* polar orthorhombic (Pca21) ZrO2 with Sb on 18.8% of the cation sites and compensating vacancies on 4.69% of the O sites, fully relaxed, one Zr26Sb6O61 SQS, uniform switching through the tetragonal P4_2/nmc structure: r²SCAN+rVV10 (remark: not checked against measurements; the tetragonal structure is distorted; the reversed state isn't stable) barrier to reach the tetragonal phase 36.2 meV per formula unit
* reaction Ru(EtCp)(dmpd)* → Ru(CH3C(CH)CHC(CH2)CH3)(EtCp)* + H* on Ru(0001) precovered with 7.5 NH per nm², 1.59 nm² cell, dmpd: 2,4-dimethylpentadienyl: harmonic transition-state theory on optB88-vdW//rev-vdW-DF2 (remark: the same calculation in rev-vdW-DF2 missed its lab check on clean surfaces' barriers; may be too fast, as any rise to the separated fragments isn't counted) log10 of the forward rate constant in s⁻¹ (200 °C) 5.4, log10 of the forward rate constant in s⁻¹ (300 °C) 6.7, log10 of the forward rate constant in s⁻¹ (400 °C) 7.6
* a free-standing (001) film of 5 cation layers cut from rutile (P42/mnm) TiO2, bare: HSE06 on r²SCAN+rVV10 geometries (remark: not checked against measurements) surface energy (mean of both faces) 1.8 J/m2, magnitude of the difference between its faces' vacuum levels 0.00 eV
* amorphous indium gallium zinc oxide with an atomic ratio of In:Ga:Zn = 5:1:6, O atom (bonded to 1 In and 2 Zn; 2.72 Å from the defect) at interstitial H (charge -1; as H on metal; nearest metals Zn at 1.7 Å, Zn at 1.7 Å, Ga at 2.8 Å, Zn at 3.0 Å and In at 3.1 Å): LAK on r²SCAN geometries (remark: such values missed their lab check; a learned potential made the glass; usually not the lowest form at this charge) quadrupole coupling C_Q of ¹⁷O 3.36 MHz
* solid Rh(C8H12)(C7H7O) (C8H12 has SMILES CC1=C(C)C(C)=C1C, C7H7O has SMILES CC([O-])=C1C=CC=C1), molecular solid, P-1, 2 f.u. per primitive cell, assumed isostructural with the cobalt analogue: r²SCAN+rVV10//rev-vdW-DF2 (remark: the same calculation in rev-vdW-DF2 missed its lab check on differences between like compounds) static sublimation energy (no vibrations) 116.7 kJ/mol, sublimation enthalpy at 298 K (estimated as the static energy minus 2RT) 111.7 kJ/mol
* an O vacancy near the interface of amorphous SiO2 on amorphous InGaZnO4, 4.3 Å into the amorphous SiO2 from interface 2, at a site bonded to 2 Si, Fermi level at the VBM of amorphous InGaZnO4, against O2 molecules: HSE06 (remark: one site in one model; not checked against measurements) formation energy (charge 0) 5.31 eV
* gas-phase reaction Nb(O)Et3 → Nb(O)HEt2 + C2H4: CCSD(T)//PBE0-D3(BJ) (remark: not checked against measurements) reaction enthalpy at 298 K 106.7 kJ/mol
* hexafluorobutadiene adsorbed on hydroxylated wurtzite ZnO(10-10), with 3.0 terminal OH, 3.0 bridging OH and 3.0 H2O per nm², coverage 0.75 per nm², intact: r²SCAN+rVV10 (remark: at best metastable, as a reacted form is lower in r2SCAN+rVV10) net Bader charge on the adsorbate -0.03 e, vacuum level shift on adsorption -0.07 eV